Computed values

Ca2Cu2Ga3 [C2/m] | DFT (r2SCAN) | magnitude of C_Q(Cu) 11.4 MHz | frequency of the uppermost Cu NQR line 5.76 MHz